Calculated properties

orthorhombic Pca2_1 Hf0.5Zr0.5O2 doped with Si on 3.12% of the cation sites, with uncompensated vacancies on 1.56% of the O sites, zero external stress, one Zr16Hf15SiO63 SQS supercell, one domain, index 1 for the long axis and 3 for the polar axis, pointing along P relative to fluorite by r2SCAN+rVV10 (remark: not checked against measurements) → elastic constant C44 87 GPa, elastic constant C55 89 GPa, elastic constant C66 120 GPa
Hf0.5Zr0.5O2:La (Pca2₁, 6.25% cation-site substitution, 1.56% of O sites vacant for charge balance), (111)-oriented film, ε = +2% (biaxial), one Hf15Zr15La2O63 special quasirandom structure, monodomain, x1 along the long cell axis, x3 along P referenced to fluorite by DFT (LDA) (remark: not checked against measurements) → elastic constant C44 77 GPa, elastic constant C55 67 GPa, elastic constant C66 99 GPa
polar orthorhombic (Pca21) Hf0.5Zr0.5O2, (111) film at +3% biaxial strain, one quasi-random Hf16Zr16O64 cell, single domain, axis 1 the long one and 3 along the polarization as counted from fluorite by r2SCAN+rVV10 (remark: not checked against measurements) → elastic constant C44 80 GPa, elastic constant C55 51 GPa, elastic constant C66 100 GPa
La- and W-codoped o-ZrO2 (Pca2₁), La at 6.25% and W at 3.12% of the cation sublattice, zero external stress, one Zr29La2WO64 SQS supercell, one domain, index 1 for the long axis and 3 for the polar axis, pointing along P relative to fluorite by r2SCAN+rVV10 (remark: not checked against measurements) → elastic constant C44 82 GPa, elastic constant C55 77 GPa, elastic constant C66 112 GPa
ZrO2 (Pca2₁), single-domain (111) epitaxial film at -2% in-plane biaxial strain, 1 ∥ long axis, 3 ∥ polarization defined relative to the fluorite phase by DFT-PBEsol (remark: not checked against measurements) → elastic constant C44 85 GPa, elastic constant C55 94 GPa, elastic constant C66 131 GPa
Hf0.5Zr0.5O2:La (Pca2₁, 12.5% cation-site substitution, 3.12% of O sites vacant for charge balance), (001)-oriented film, ε = 0% (biaxial), one Hf14Zr14La4O62 special quasirandom structure, monodomain, x1 along the long cell axis, x3 along P referenced to fluorite by DFT-r2SCAN (remark: not checked against measurements) → elastic constant C44 71 GPa, elastic constant C55 57 GPa, elastic constant C66 76 GPa
HfO2:Sr (Pca2₁, 3.12% cation-site substitution, 1.56% of O sites vacant for charge balance), (001)-oriented film, ε = +2% (biaxial), one Hf31SrO63 special quasirandom structure, monodomain, x1 along the long cell axis, x3 along P referenced to fluorite by DFT-r2SCAN (remark: not checked against measurements) → elastic constant C44 84 GPa, elastic constant C55 55 GPa, elastic constant C66 98 GPa
Ce-substituted Pca2₁ HfO2, 6.25% of cation sites, (111)-oriented film, ε = -3% (biaxial), one Hf30Ce2O64 special quasirandom structure, monodomain, x1 along the long cell axis, x3 along P referenced to fluorite by r2SCAN+rVV10 (remark: not checked against measurements) → elastic constant C44 97 GPa, elastic constant C55 103 GPa, elastic constant C66 144 GPa
ZrO2:La (Pca2₁, 6.25% cation-site substitution, 1.56% of O sites vacant for charge balance), (001)-oriented film, ε = 0% (biaxial), one Zr30La2O63 special quasirandom structure, monodomain, x1 along the long cell axis, x3 along P referenced to fluorite by r2SCAN+rVV10 (remark: not checked against measurements) → elastic constant C44 82 GPa, elastic constant C55 76 GPa, elastic constant C66 107 GPa
HfO2 (polar orthorhombic, No. 29) doped with Sc on 12.5% of cation sites and F on 6.25% of anion sites, zero external stress, one Hf28Sc4O60F4 SQS supercell, one domain, index 1 for the long axis and 3 for the polar axis, pointing along P relative to fluorite by DFT-PBEsol (remark: not checked against measurements) → elastic constant C44 85 GPa, elastic constant C55 86 GPa, elastic constant C66 121 GPa
polar orthorhombic (Pca21) Hf0.5Zr0.5O2 with Y on 6.25% of the cation sites and Ta on 6.25% of the cation sites, (001) film at -2% biaxial strain, one quasi-random Hf14Zr14Y2Ta2O64 cell, single domain, axis 1 the long one and 3 along the polarization as counted from fluorite by DFT-PBEsol (remark: not checked against measurements) → elastic constant C44 87 GPa, elastic constant C55 96 GPa, elastic constant C66 142 GPa
polar orthorhombic (Pca21) Hf0.5Zr0.5O2 with Cd on 6.25% of the cation sites and compensating vacancies on 3.12% of the O sites, stress-free, one quasi-random Hf15Zr15Cd2O62 cell, single domain, axis 1 the long one and 3 along the polarization as counted from fluorite by r2SCAN+rVV10 (remark: not checked against measurements) → elastic constant C44 81 GPa, elastic constant C55 80 GPa, elastic constant C66 110 GPa
polar orthorhombic (Pca21) Hf0.5Zr0.5O2 with Ga on 6.25% of the cation sites and compensating vacancies on 1.56% of the O sites, (001) film at +2% biaxial strain, one quasi-random Hf15Zr15Ga2O63 cell, single domain, axis 1 the long one and 3 along the polarization as counted from fluorite by DFT (LDA) (remark: not checked against measurements) → elastic constant C44 73 GPa, elastic constant C55 58 GPa, elastic constant C66 91 GPa
Y- and Nb-codoped o-HfO2 (Pca2₁), Y at 3.12% and Nb at 3.12% of the cation sublattice, zero external stress, one Hf30YNbO64 SQS supercell, one domain, index 1 for the long axis and 3 for the polar axis, pointing along P relative to fluorite by r2SCAN+rVV10 (remark: not checked against measurements) → elastic constant C44 97 GPa, elastic constant C55 97 GPa, elastic constant C66 139 GPa
polar orthorhombic (Pca21) HfO2 with N on 1.56% of the anion sites and F on 1.56% of the anion sites, stress-free, Hf32O62NF cell, single domain, axis 1 the long one and 3 along the polarization as counted from fluorite by DFT (LDA) (remark: not checked against measurements) → elastic constant C44 95 GPa, elastic constant C55 101 GPa, elastic constant C66 141 GPa
polar orthorhombic (Pca21) HfO2 with Al on 6.25% of the cation sites and Ta on 6.25% of the cation sites, (001) film at -2% biaxial strain, one quasi-random Hf28Al2Ta2O64 cell, single domain, axis 1 the long one and 3 along the polarization as counted from fluorite by DFT-PBEsol (remark: not checked against measurements) → elastic constant C44 90 GPa, elastic constant C55 93 GPa, elastic constant C66 119 GPa
Al-doped, O-deficient Pca2_1 ZrO2 with Al on 6.25% of cation sites and O vacancies on 1.56% (charge-compensating) plus 1.56% (uncompensated) of the O sites, zero external stress, one Zr30Al2O62 SQS supercell, one domain, index 1 for the long axis and 3 for the polar axis, pointing along P relative to fluorite by DFT-HSE06 (remark: not checked against measurements) → elastic constant C44 73 GPa, elastic constant C55 51 GPa, elastic constant C66 96 GPa
HfO2 (Pca2₁), single-domain (001) epitaxial film at -3% in-plane biaxial strain, 1 ∥ long axis, 3 ∥ polarization defined relative to the fluorite phase by DFT (LDA) (remark: not checked against measurements) → elastic constant C44 101 GPa, elastic constant C55 118 GPa, elastic constant C66 170 GPa
HfO2:Pb (Pca2₁, 9.38% cation-site substitution, 4.69% of O sites vacant for charge balance), zero external stress, one Hf29Pb3O61 SQS supercell, one domain, index 1 for the long axis and 3 for the polar axis, pointing along P relative to fluorite by DFT-r2SCAN (remark: not checked against measurements) → elastic constant C44 80 GPa, elastic constant C55 67 GPa, elastic constant C66 92 GPa
Lu- and Nb-codoped o-HfO2 (Pca2₁), Lu at 12.5% and Nb at 12.5% of the cation sublattice, zero external stress, one Hf24Lu4Nb4O64 SQS supercell, one domain, index 1 for the long axis and 3 for the polar axis, pointing along P relative to fluorite by DFT-HSE06 (remark: not checked against measurements) → elastic constant C44 91 GPa, elastic constant C55 79 GPa, elastic constant C66 123 GPa
HfO2 (polar orthorhombic, No. 29) doped with Gd on 3.12% of cation sites and F on 1.56% of anion sites, zero external stress, one Hf31GdO63F SQS supercell, one domain, index 1 for the long axis and 3 for the polar axis, pointing along P relative to fluorite by DFT (LDA) (remark: not checked against measurements) → elastic constant C44 94 GPa, elastic constant C55 98 GPa, elastic constant C66 139 GPa
polar orthorhombic (Pca21) Hf0.5Zr0.5O2 with Ce on 6.25% of the cation sites, (001) film at +1% biaxial strain, one quasi-random Hf15Zr15Ce2O64 cell, single domain, axis 1 the long one and 3 along the polarization as counted from fluorite by DFT-r2SCAN (remark: not checked against measurements) → elastic constant C44 85 GPa, elastic constant C55 73 GPa, elastic constant C66 109 GPa
Hf0.5Zr0.5O2:Gd (Pca2₁, 6.25% cation-site substitution, 1.56% of O sites vacant for charge balance), (111)-oriented film, ε = -1% (biaxial), one Hf15Zr15Gd2O63 special quasirandom structure, monodomain, x1 along the long cell axis, x3 along P referenced to fluorite by DFT-PBEsol (remark: not checked against measurements) → elastic constant C44 82 GPa, elastic constant C55 80 GPa, elastic constant C66 115 GPa
polar orthorhombic (Pca21) Hf0.5Zr0.5O2 with Sc on 6.25% of the cation sites and compensating vacancies on 1.56% of the O sites, (001) film at 0% biaxial strain, one quasi-random Hf15Zr15Sc2O63 cell, single domain, axis 1 the long one and 3 along the polarization as counted from fluorite by DFT-r2SCAN (remark: not checked against measurements) → elastic constant C44 85 GPa, elastic constant C55 81 GPa, elastic constant C66 117 GPa
polar orthorhombic (Pca21) HfO2 with Er on 6.25% of the cation sites and compensating vacancies on 1.56% of the O sites, (001) film at -2% biaxial strain, one quasi-random Hf30Er2O63 cell, single domain, axis 1 the long one and 3 along the polarization as counted from fluorite by DFT-r2SCAN (remark: not checked against measurements) → elastic constant C44 94 GPa, elastic constant C55 93 GPa, elastic constant C66 139 GPa
polar orthorhombic (Pca21) Hf0.5Zr0.5O2 with Ca on 3.12% of the cation sites and compensating vacancies on 1.56% of the O sites, (001) film at +1% biaxial strain, one quasi-random Zr16Hf15CaO63 cell, single domain, axis 1 the long one and 3 along the polarization as counted from fluorite by r2SCAN+rVV10 (remark: not checked against measurements) → elastic constant C44 85 GPa, elastic constant C55 78 GPa, elastic constant C66 111 GPa
ZrO2:Ba (Pca2₁, 3.12% cation-site substitution, 1.56% of O sites vacant for charge balance), zero external stress, one Zr31BaO63 SQS supercell, one domain, index 1 for the long axis and 3 for the polar axis, pointing along P relative to fluorite by DFT-PBEsol (remark: not checked against measurements) → elastic constant C44 79 GPa, elastic constant C55 78 GPa, elastic constant C66 107 GPa
Hf0.5Zr0.5O2:Y (Pca2₁, 6.25% cation-site substitution, 1.56% of O sites vacant for charge balance), (001)-oriented film, ε = +1% (biaxial), one Hf15Zr15Y2O63 special quasirandom structure, monodomain, x1 along the long cell axis, x3 along P referenced to fluorite by DFT (LDA) (remark: not checked against measurements) → elastic constant C44 84 GPa, elastic constant C55 80 GPa, elastic constant C66 113 GPa
polar orthorhombic (Pca21) ZrO2 with Ti on 12.5% of the cation sites, (111) film at -2% biaxial strain, one quasi-random Zr28Ti4O64 cell, single domain, axis 1 the long one and 3 along the polarization as counted from fluorite by r2SCAN+rVV10 (remark: not checked against measurements) → elastic constant C44 85 GPa, elastic constant C55 93 GPa, elastic constant C66 130 GPa
HfO2:Mg (Pca2₁, 3.12% cation-site substitution, 1.56% of O sites vacant for charge balance), (111)-oriented film, ε = 0% (biaxial), one Hf31MgO63 special quasirandom structure, monodomain, x1 along the long cell axis, x3 along P referenced to fluorite by r2SCAN+rVV10 (remark: not checked against measurements) → elastic constant C44 92 GPa, elastic constant C55 90 GPa, elastic constant C66 129 GPa
HfO2:Sr (Pca2₁, 6.25% cation-site substitution, 3.12% of O sites vacant for charge balance), (111)-oriented film, ε = -2% (biaxial), one Hf30Sr2O62 special quasirandom structure, monodomain, x1 along the long cell axis, x3 along P referenced to fluorite by DFT-PBEsol (remark: not checked against measurements) → elastic constant C44 82 GPa, elastic constant C55 76 GPa, elastic constant C66 101 GPa
Ti-substituted Pca2₁ ZrO2, 9.38% of cation sites, zero external stress, one Zr29Ti3O64 SQS supercell, one domain, index 1 for the long axis and 3 for the polar axis, pointing along P relative to fluorite by DFT-r2SCAN (remark: not checked against measurements) → elastic constant C44 78 GPa, elastic constant C55 61 GPa, elastic constant C66 104 GPa